Calculated properties

crystal	symmetry	functional	bulk modulus K [GPa]
TaOsSb3	P-4c2	r2SCAN	122
BeSiS3	P-42m	r2SCAN	47
lithium beryllium silicate	C2221	r2SCAN	115
CdZn3Mn4S8	P-4	r2SCAN	66